crystal; space group; theory; bulk modulus [GPa]
BaTaO₃; Pm3̄m; r2SCAN meta-GGA; 196
BaSrMn₂O₆; P6₃/mmc; r2SCAN+U; 137
PbC₁₂N₄H₁₀Br₂; P1̄; r2SCAN+rVV10; 12
rock-salt LuSe; Fm3̄m; r2SCAN meta-GGA; 93
CoRuIr₃; C2/m; r2SCAN meta-GGA; 325
Ba₇In₃O₂; Cmmm; r2SCAN meta-GGA; 33
Ta6VRu5; Cmmm; r2SCAN meta-GGA; 260
Ba2AlTe4; P21/m; r2SCAN+rVV10; 30
Ba₂Cu₂SbAs; P6̄m2; r2SCAN+rVV10; 55
Zr₁₀GaSb₆; P3̄1m; r2SCAN meta-GGA; 119
NaBa₂Ni₃O₆; C2/m; r2SCAN+U; 87
Ca₂Au₄AlSi₃; P4̄m2; r2SCAN meta-GGA; 102
TiSn₂V₂S₆; C2/m; r2SCAN meta-GGA; 56
BaCaPd₂In₄; Amm2; r2SCAN meta-GGA; 53
Sc₁₂Ir₃Br₁₆; P1̄; r2SCAN+rVV10; 17
CoSn(PO₄)₂; P2₁/m; r2SCAN+U; 50
Ca₂CoRhSn₄; Amm2; r2SCAN meta-GGA; 64
Y₂CuGa₃; Pmm2; r2SCAN meta-GGA; 83
CaSnN₂; Pna2₁; r2SCAN meta-GGA; 102
DyPtP; P6̄m2; r2SCAN meta-GGA; 140
CuGa₃As₂Se₂; P4̄m2; r2SCAN meta-GGA; 71
Y₈GeAs₄S₃; R3̄m; r2SCAN meta-GGA; 84
C₄H₂CdN₂O₂; C2/c; r2SCAN+rVV10; 43
Li₆CoO₄; P4₂/nmc; r2SCAN+U; 94
La₄Zn; I4/mmm; r2SCAN meta-GGA; 32
AgMg2WO6; P1; r2SCAN meta-GGA; 131
Ni₅S₈; F4̄3m; r2SCAN meta-GGA; 89
Gd6BiO12; R-3; r2SCAN meta-GGA; 147
Sr₃Ge₂N₂; P2₁/m; r2SCAN meta-GGA; 55
Y8IrZn2; C2/m; r2SCAN meta-GGA; 55
K3B6O10Cl; R3m; r2SCAN meta-GGA; 57
ScAuAl2; Cmcm; r2SCAN meta-GGA; 113